First-principles data

At the r²SCAN level, the calcium platinum copper arsenide Ca2Pt3CuAs4 in P-4m2, #115 shows a mass per unit volume of 9.02 g/cm3. According to r²SCAN, Dy5Ge3C in P63/mcm, #193 has a mass per unit volume of 8.62 g/cm3. According to r2SCAN+U, the bismuth molybdenum oxide Bi3MoO7 in C2, #5 has a mass per unit volume of 8.49 g/cm3. According to r²SCAN, the manganese iron germanide Mn2FeGe in F-43m, #216 (remark: elastically unstable) has a mass per unit volume of 7.68 g/cm3.